According to r2SCAN on HSE06 geometries, C on O's site next to Cl on O's site in monoclinic ZrO2 (space group P21/c) (charge -2, spin 1/2, on the O site with 4 Zr at a mean 2.21 Å and the O site with 3 Zr at a mean 2.09 Å, about C1 symmetry, nucleus: Zr with 7 O at 2.02 to 2.31 Å, 3.27 Å from the atom with the most spin) has a local spin population from Voronoi analysis of 0.021 electrons.
At the rev-vdW-DF2 level, H* on Ir(111) precovered with 2.5 hfac/nm² (1.61 nm² cell, hfac: hexafluoroacetylacetonate) shows a smallest bond length between H of the adsorbate and Ir of the surface of 1.60 Å.
According to r2SCAN ΔSCF on r2SCAN+rVV10 geometries, a Hf atom (bonded to 4 Cl, and to O and N of the surface) of intact adsorbed HfCl4 on amino-functionalized (001) facet of monoclinic-phase HfO2, carrying 3.8 NH2 bridges and 3.8 OH bridges per nm² (surface coverage 0.95 nm⁻²) (remark: its lab check passed, but had no case like this; the surface is metastable, as it has a lower form; less sure for a transition metal in a compound) has a ΔBE(Hf 4f7/2) vs. the substrate peak of 0.80 eV, an initial-state component of the Hf 4f7/2 binding energy shift with respect to the substrate line of 0.73 eV and a Hf 4f7/2 core-level shift from the substrate line (final-state part only) of 0.07 eV.
According to r²SCAN, Si (space group P63/mmc) (hex-diamond (2H) structure) has an a-axis length of 3.829 Å and a cell parameter along the c axis of 6.337 Å.